Simulation summary

Compound; Space group; System; Functional; Density of states within about 0.2 eV of the Fermi level [states/eV per atom]
Ba3Sr; Cmcm; (001) surface, 13.7 Å film; DFT (r2SCAN); 1.361